HSE03 predicts that BaAg$_2$O$_2$ (I4$_1$/amd) has a calculated band gap of 2.83 eV. DFT (r2SCAN) predicts that a (10$\bar{1}$0)-oriented surface of HfTaN$_2$ (P$\bar{3}$m1) (slab thickness = 7.7 Å) has a density of electronic states g(E) within roughly 0.2 eV on either side of the Fermi level of 0.494 states/eV per atom. SevenNet-0 (machine-learned potential) predicts that B substituting for O in Zr6NO (P-31c) (1 in 4) has a substitution energy E$_{sub}$ of 4.47 eV. DFT (r2SCAN) predicts that ScCoZn (P31m) has a density of electronic states g(E) within roughly 0.4 eV on either side of the Fermi level of 0.734 states/eV per atom.